NaNiO6I (P312) by HSE06 → calculated smallest direct gap 3.412 eV
quicklime (P6$_3$/mmc) by HSE06 → calculated smallest direct gap 4.569 eV; vs measured: CaO (phase not stated): smallest direct gap = 6.88 eV (2 K, at X)